Simulation summary

r²SCAN+rVV10 gives the clean (111) surface of Cu2O following HCl adsorption to a coverage of 4.8 molecules/nm² (1.24 nm² cell) (remark: a rebuilt layer, which a real surface needn't reach; from a provisional projection) a mean ICOHP of the intact back bonds to Cu, O before the modification (surface Cu bonded to 1 Cl of the added atoms) of -1.29 eV and a mean ICOHP of the intact back bonds to Cu, O after the modification (surface Cu bonded to 1 Cl of the added atoms) of -1.04 eV.